{"formula": "Ru2ZrGa", "sg": "P4/mmm", "xc": "DFT (r2SCAN)", "Ru 4d PDOS per atom integrated over occupied states": 7.4, "centre of gravity of the occupied Ru 4d states with respect to the Fermi energy [eV]": -2.08, "Zr 4d PDOS per atom integrated over occupied states": 2.8, "centre of gravity of the occupied Zr 4d states with respect to the Fermi energy [eV]": -2.54, "Ga 4s PDOS per atom integrated over occupied states": 1.1, "centre of gravity of the occupied Ga 4s states with respect to the Fermi energy [eV]": -7.13}